Computed values

CaC2-type lutetium dicarbide (space group I4/mmm) by r²SCANh => formation energy -0.3 eV per atom; vs expt.: formation enthalpy -117 kJ/mol (298 K)